At the LAK ΔSCF on r²SCAN geometries level, an In atom (with a share of the trapped electrons; neighbours O at 2.11, 2.14, 2.32 and 2.47 Å; nearest metal Ga at 2.64 Å; 1.71 Å from the defect) at an O vacancy (charge 0; the missing O was bonded to 1 In and 2 Ga; nearest metals Ga at 1.6 Å, In at 1.7 Å, Ga at 2.5 Å, Zn at 3.0 Å and Ga at 3.5 Å) in low-density amorphous InGaZnO4 (5.53 g/cm³) (remark: not checked against measurements; a learned potential made the glass) shows a ΔEB(In 3d) with respect to the pristine-film In average of -0.17 eV.

At the ωB97M-V/C-PCM//B3LYP-D4 level, the aq. reaction producing H2O + GeH(OH)(GeH3)(OGeH3) from H2O2 + GeH(OH)(GeH3)2 (undissociated solutes at 1 mol L⁻¹ in pure water, no explicit solvent molecules) (remark: checked against only a few measurements) shows a ΔG_rxn at 25 °C of -362.1 kJ/mol.